Computed values

| crystal | case | functional | remark | result |
|---|---|---|---|---|
| SnS2 monolayer on a polar CuInP2Se6 monolayer | commensurate √3×√3/1×1 stack, 30° relative rotation, matching strain applied to the polar layer, its dipole moment directed away from SnS2, which faces its copper-free side | r2SCAN+rVV10 | not checked against measurements | calculated bandgap energy 0.83 eV |
| Sc,Ta-codoped polar orthorhombic ZrO2 (Pca2₁) with 6.25% Sc and 6.25% Ta on the cation sites | no applied stress, one quasirandom Zr28Sc2Ta2O64 supercell, single-domain homogeneous reversal, Pbcm-mediated, O crossing from one side of the cation planes to the other | HSE06 on r2SCAN+rVV10 geometries | - | calculated bandgap energy (at the transition state) 5.23 eV |
| Ca/Ta co-doped rocksalt GaN with 8.33% Ca and 4.17% Ta on the cation sites | fully relaxed, single Ga42Ca4Ta2N48 SQS | r2SCAN+rVV10 | the same calculation in HSE06 missed its lab check | calculated bandgap energy (counting any defect levels) 1.54 eV |
| Al,Si-codoped t-HfO2 (P42/nmc) with 6.25% Al and 3.12% Si on the cation sublattice and 1.56% of O sites vacant for charge compensation | fully relaxed, single Hf29Al2SiO63 SQS | HSE06 on r2SCAN+rVV10 geometries | not checked against measurements; the tetragonal cell is distorted, and is tetragonal only on average | calculated bandgap energy (counting any defect levels) 6.01 eV |
| antipolar orthorhombic (Pbca) ZrO2 with V on 12.5% of the cation sites and charge-compensating vacancies on 3.12% of the cation sites | fully relaxed, single Zr27V4O64 SQS | r2SCAN+rVV10 | not checked against measurements | calculated bandgap energy (counting any defect levels) 2.02 eV |
| anatase TiO2 with 1 Sn for Ti in 8 formula units | (101) film at +2% biaxial strain, space group Cm | HSE06 on r2SCAN+rVV10 geometries | not checked against measurements | calculated bandgap energy 3.76 eV |
| (21-30)-plane 180° domain wall of wz-MgSe | stepped IDB* (a kink each 2½ cells), propagating through movement of those kinks | r2SCAN+rVV10 | not checked against measurements; small changes of the gap are unreliable | calculated bandgap energy (of a single domain, on the supercell's k-mesh) 3.33 eV; calculated bandgap energy (with the walls, on the supercell's k-mesh) 3.28 eV; valence-band edge shift with respect to the single domain 0.07 eV; change in conduction band minimum from the single-domain value 0.02 eV |
| Sr4Ti3O10 (Ruddlesden-Popper) | (001) film at -0.5% biaxial strain, space group Cmce | HSE06 on r2SCAN+rVV10 geometries | not checked against measurements | calculated bandgap energy 3.45 eV |